Calculated properties

According to HSE06 on r2SCAN+rVV10 geometries, perovskite CaTiO3:Na,Ta (2 Na_Ca + 2 Ta_Ti per 8 f.u.) (single quasirandom supercell with P1 symmetry at zero stress) (remark: not checked against measurements) has a theoretical band gap of 4.06 eV.